Relaxed structures from a DFT study of RuO4 adsorbed on bare MgO(100)

They can include metastable forms and reference structures, such as a clean host or a free molecule. Learned potentials proposed many of the starting structures, and made any amorphous part.

A slab (Mg48O52Ru), relaxed in r2SCAN+rVV10 with the first 32 atoms held:
101
Lattice="11.8655 0 0 0 11.8655 0 0 0 21" pbc="T T F"
O 1.464 1.476 5
O 4.431 1.476 5
O 7.397 1.476 5
O 10.364 1.476 5
Mg 2.948 2.96 5.04
Mg 5.915 2.96 5.04
Mg 8.881 2.96 5.04
Mg 11.847 2.96 5.04
O 1.464 4.442 5
O 4.431 4.442 5
O 7.397 4.442 5
O 10.364 4.442 5
Mg 2.948 5.926 5.04
Mg 5.915 5.926 5.04
Mg 8.881 5.926 5.04
Mg 11.847 5.926 5.04
O 1.464 7.408 5
O 4.431 7.408 5
O 7.397 7.408 5
O 10.364 7.408 5
Mg 2.948 8.892 5.04
Mg 5.915 8.892 5.04
Mg 8.881 8.892 5.04
Mg 11.847 8.892 5.04
O 1.464 10.375 5
O 4.431 10.375 5
O 7.397 10.375 5
O 10.364 10.375 5
Mg 2.948 11.859 5.04
Mg 5.915 11.859 5.04
Mg 8.881 11.859 5.04
Mg 11.847 11.859 5.04
Mg 1.463 1.479 7.117
Mg 4.432 1.476 7.119
Mg 7.4 1.473 7.124
Mg 10.358 1.482 7.129
O 2.948 2.959 7.118
O 5.913 2.958 7.117
O 8.882 2.959 7.127
O 11.843 2.954 7.136
Mg 1.463 4.44 7.124
Mg 4.43 4.443 7.118
Mg 7.393 4.447 7.115
Mg 10.367 4.439 7.124
O 2.947 5.925 7.119
O 5.91 5.929 7.114
O 8.882 5.927 7.117
O 11.849 5.925 7.12
Mg 1.468 7.406 7.119
Mg 4.431 7.408 7.118
Mg 7.397 7.41 7.118
Mg 10.364 7.408 7.119
O 2.949 8.891 7.119
O 5.915 8.892 7.119
O 8.881 8.892 7.118
O 11.85 8.891 7.117
Mg 1.468 10.372 7.117
Mg 4.434 10.372 7.118
Mg 7.4 10.377 7.124
Mg 10.361 10.377 7.117
O 2.949 11.855 7.117
O 5.915 11.857 7.12
O 8.886 11.863 7.135
O 11.842 11.864 7.126
O 1.479 1.461 9.214
O 4.43 1.474 9.236
O 7.382 1.469 9.232
Mg 2.955 2.959 9.2
Mg 5.908 2.963 9.2
Mg 8.839 3.001 9.212
O 1.474 4.444 9.24
O 4.43 4.442 9.236
O 7.38 4.46 9.21
O 10.371 4.457 9.232
Mg 2.951 5.924 9.202
Mg 5.912 5.928 9.196
Mg 8.877 5.932 9.2
Mg 11.851 5.93 9.203
O 1.467 7.407 9.238
O 4.432 7.408 9.238
O 7.398 7.41 9.236
O 10.365 7.41 9.237
Mg 2.951 8.888 9.201
Mg 5.916 8.889 9.202
Mg 8.881 8.884 9.2
Mg 11.853 8.883 9.198
O 1.47 10.37 9.237
O 4.432 10.373 9.238
O 7.396 10.366 9.24
O 10.379 10.361 9.214
Mg 0.003 11.836 9.193
Mg 2.957 11.852 9.198
Mg 5.91 11.854 9.202
O 10.352 1.488 9.303
Mg 0.01 2.97 9.258
Mg 8.869 11.829 9.259
O 8.976 2.871 11.333
O 9.653 0.116 11.461
O 11.726 2.179 11.461
Ru 10.124 1.716 11.845
O 10.063 1.778 13.529

A slab (Mg48O52Ru), relaxed in r2SCAN+rVV10 with the first 32 atoms held:
101
Lattice="11.8655 0 0 0 11.8655 0 0 0 21" pbc="T T F"
O 1.464 1.476 5
O 4.431 1.476 5
O 7.397 1.476 5
O 10.364 1.476 5
Mg 2.948 2.96 5.04
Mg 5.915 2.96 5.04
Mg 8.881 2.96 5.04
Mg 11.847 2.96 5.04
O 1.464 4.442 5
O 4.431 4.442 5
O 7.397 4.442 5
O 10.364 4.442 5
Mg 2.948 5.926 5.04
Mg 5.915 5.926 5.04
Mg 8.881 5.926 5.04
Mg 11.847 5.926 5.04
O 1.464 7.408 5
O 4.431 7.408 5
O 7.397 7.408 5
O 10.364 7.408 5
Mg 2.948 8.892 5.04
Mg 5.915 8.892 5.04
Mg 8.881 8.892 5.04
Mg 11.847 8.892 5.04
O 1.464 10.375 5
O 4.431 10.375 5
O 7.397 10.375 5
O 10.364 10.375 5
Mg 2.948 11.859 5.04
Mg 5.915 11.859 5.04
Mg 8.881 11.859 5.04
Mg 11.847 11.859 5.04
Mg 1.466 1.478 7.119
Mg 4.434 1.484 7.128
Mg 7.395 1.475 7.122
Mg 10.363 1.476 7.119
O 2.952 2.954 7.135
O 5.912 2.957 7.131
O 8.882 2.957 7.117
O 11.847 2.958 7.118
Mg 1.464 4.442 7.122
Mg 4.429 4.441 7.125
Mg 7.401 4.446 7.117
Mg 10.364 4.443 7.119
O 2.946 5.926 7.118
O 5.914 5.927 7.117
O 8.884 5.928 7.114
O 11.846 5.926 7.117
Mg 1.462 7.407 7.119
Mg 4.431 7.407 7.119
Mg 7.399 7.409 7.119
Mg 10.364 7.408 7.119
O 2.946 8.892 7.116
O 5.915 8.892 7.117
O 8.88 8.892 7.119
O 11.846 8.892 7.119
Mg 1.462 10.373 7.119
Mg 4.432 10.375 7.115
Mg 7.397 10.375 7.122
Mg 10.363 10.372 7.119
O 2.954 11.864 7.128
O 5.909 11.863 7.133
O 8.881 11.856 7.119
O 11.846 11.855 7.118
O 1.45 1.46 9.218
O 7.412 1.463 9.226
O 10.364 1.474 9.236
Mg 5.952 2.995 9.225
Mg 8.887 2.962 9.201
Mg 11.84 2.96 9.201
O 1.452 4.449 9.23
O 10.364 4.442 9.236
O 4.428 4.46 9.23
O 7.414 4.457 9.216
Mg 2.945 5.93 9.202
Mg 5.917 5.931 9.2
Mg 8.883 5.926 9.197
Mg 11.845 5.925 9.2
O 1.463 7.409 9.237
O 4.43 7.411 9.236
O 7.398 7.41 9.236
O 10.364 7.408 9.238
Mg 2.945 8.884 9.198
Mg 5.915 8.884 9.2
Mg 8.88 8.888 9.202
Mg 11.845 8.888 9.201
O 1.462 10.369 9.238
O 4.425 10.363 9.213
O 7.398 10.368 9.241
O 10.363 10.372 9.238
Mg 2.933 11.835 9.203
Mg 5.923 11.832 9.233
Mg 8.886 11.853 9.201
Mg 11.839 11.852 9.198
O 4.438 1.483 9.312
Mg 2.916 2.983 9.252
O 5.863 2.743 11.347
O 3.026 2.455 11.4
O 4.74 0.132 11.578
Ru 4.537 1.799 11.867
O 4.55 1.957 13.546

A slab (Mg48O52Ru), relaxed in r2SCAN+rVV10 with the first 32 atoms held:
101
Lattice="11.8655 0 0 0 11.8655 0 0 0 21" pbc="T T F"
O 1.464 1.476 5
O 4.431 1.476 5
O 7.397 1.476 5
O 10.364 1.476 5
Mg 2.948 2.96 5.04
Mg 5.915 2.96 5.04
Mg 8.881 2.96 5.04
Mg 11.847 2.96 5.04
O 1.464 4.442 5
O 4.431 4.442 5
O 7.397 4.442 5
O 10.364 4.442 5
Mg 2.948 5.926 5.04
Mg 5.915 5.926 5.04
Mg 8.881 5.926 5.04
Mg 11.847 5.926 5.04
O 1.464 7.408 5
O 4.431 7.408 5
O 7.397 7.408 5
O 10.364 7.408 5
Mg 2.948 8.892 5.04
Mg 5.915 8.892 5.04
Mg 8.881 8.892 5.04
Mg 11.847 8.892 5.04
O 1.464 10.375 5
O 4.431 10.375 5
O 7.397 10.375 5
O 10.364 10.375 5
Mg 2.948 11.859 5.04
Mg 5.915 11.859 5.04
Mg 8.881 11.859 5.04
Mg 11.847 11.859 5.04
Mg 1.458 1.47 7.128
Mg 4.43 1.473 7.117
Mg 7.398 1.476 7.119
Mg 10.367 1.479 7.124
O 2.942 2.954 7.126
O 5.915 2.962 7.117
O 8.881 2.961 7.12
O 11.852 2.955 7.136
Mg 1.462 4.441 7.117
Mg 4.434 4.446 7.118
Mg 7.4 4.445 7.119
Mg 10.367 4.441 7.124
O 2.951 5.926 7.117
O 5.915 5.927 7.119
O 8.881 5.925 7.119
O 11.847 5.926 7.118
Mg 1.465 7.41 7.119
Mg 4.434 7.411 7.119
Mg 7.398 7.409 7.119
Mg 10.363 7.408 7.119
O 2.95 8.893 7.12
O 5.914 8.892 7.119
O 8.877 8.888 7.113
O 11.849 8.89 7.117
Mg 1.467 10.378 7.123
Mg 4.43 10.378 7.124
Mg 7.397 10.374 7.118
Mg 10.359 10.37 7.115
O 2.943 11.864 7.136
O 5.914 11.859 7.118
O 8.879 11.86 7.117
O 11.848 11.859 7.128
O 4.446 1.491 9.214
O 7.397 1.478 9.236
O 10.349 1.483 9.231
Mg 2.97 2.981 9.193
Mg 5.924 2.965 9.198
Mg 8.877 2.963 9.202
O 4.437 4.448 9.237
O 7.399 4.445 9.238
O 1.48 4.457 9.214
O 10.362 4.452 9.24
Mg 2.954 5.935 9.198
Mg 5.918 5.929 9.201
Mg 8.882 5.928 9.202
Mg 11.848 5.933 9.201
O 1.466 7.408 9.236
O 4.434 7.41 9.238
O 7.398 7.409 9.238
O 10.364 7.407 9.236
Mg 2.953 8.888 9.203
Mg 5.917 8.893 9.202
Mg 8.879 8.89 9.196
Mg 11.843 8.885 9.2
O 1.472 10.36 9.232
O 4.44 10.373 9.24
O 7.396 10.376 9.236
O 10.346 10.357 9.21
Mg 11.805 11.817 9.212
Mg 5.922 11.859 9.2
Mg 8.874 11.854 9.2
O 1.453 1.464 9.304
Mg 11.835 2.988 9.259
Mg 2.977 11.847 9.258
O 0.08 0.079 11.332
O 2.829 0.774 11.462
O 0.755 2.836 11.462
Ru 1.226 1.236 11.845
O 1.164 1.174 13.528
